First-principles data

compound	space group	system	functional	remark	result
quartz (silica)	P3221, No. 154	complex formed by a substitutional Ge impurity at the Si site and Cu at an interstitial site (Ge_Si–Cu_i), 0 charge state, S = 1/2, symmetry close to C1	r²SCAN on HSE06 geometries	this charge is never the stable one	spin population summed over all Cu atoms 0.31 electrons; spin population summed over all Ge atoms 0.24 electrons; spin population summed over all O atoms 0.43 electrons; spin population summed over all Si atoms 0.01 electrons
uncovered (111) face of rhodium	-	C atom (bonded to H and 2 C, and to Rh of the surface; one of 4 alike) of intact adsorbed RuCp2, 1.01 nm⁻² coverage	RPBE ΔSCF on r²SCAN+rVV10 geometries	its lab check passed, but had no case like this; partly dissociated, with a bond stretched by over 18%; at best metastable, as a reacted form is lower	C 1s binding energy (referenced to the Fermi level, calibrated to one measured line) 283.74 eV
otherwise H-passivated Si(001)-(2 × 1) surface	-	reaction SnH3* + H* → SnH2* + H2(g) (elimination from an adsorbed fragment; the group's H leaves with the other site's H) at the two atoms of one dimer (Si-SnH3 and Si-H), A_cell = 2.36 nm²	RPBE//r²SCAN+rVV10	not checked against measurements; a state may be no true minimum; the path's product lies well above the lowest	Ea,rev (from adsorbed products) 0.06 eV
reaction Si2H6* → 2 SiH3* on Si-terminated NiSi2(111) precovered with 9.5 Cl per nm²	-	slab cell with a surface area of 1.15 nm²	harmonic transition-state theory on RPBE//rev-vdW-DF2	the surface itself rearranges; the layer rearranges into a higher form than its reference, and a lower one may exist; no saddle, and the path may rise further	log10 of the reverse rate constant in s⁻¹ at 300 °C, per site at unit coverages 3.2; log10(sr) at 300 °C, with sr the reactive sticking coefficient without blocking by the layer -39.4